DFT results

Crystal	System	Functional	Remark	¹⁷O quadrupolar coupling constant C_Q [MHz]	Electric field gradient asymmetry parameter
a-InGaZnO₄ (cooling rate 3 K/ps)	O atom (neighbours Zn at 2.13 Å (which has 4 O), In at 2.16 Å (5 O), In at 2.16 Å (4 O), In at 2.28 Å (5 O); 2.83 Å from the defect) at an O vacancy (charge +2; the missing O was bonded to 3 In; nearest metals In at 2.2 Å, In at 2.3 Å, In at 2.4 Å, Zn at 2.8 Å and Ga at 3.4 Å)	r2SCAN	such values missed their lab check; a learned potential made the glass; includes a lasting rearrangement of the glass	-3.30	0.86